At the r2SCAN level, LaRhCu4 (Cmmm) shows a mean Bader basin volume V_Bader of La of 20.4 Å3, a mean Bader basin volume V_Bader of Rh of 19.7 Å3 and a mean Bader basin volume V_Bader of Cu of 13.4 Å3.

At the r2SCAN level, LaRh6GeSb3 (P-6m2) shows an absolute value of the nuclear quadrupole coupling constant of germanium of 4.61 MHz, a highest ν_NQR(Ge) of 0.768 MHz, an electric field gradient (EFG) V_zz at antimony nuclei of 10.7 ×10²¹ V/m², an electric field gradient asymmetry η at the antimony nucleus of 0.54, an absolute value of the nuclear quadrupole coupling constant of antimony of 141 MHz and a highest ν_NQR(Sb) of 40.1 MHz.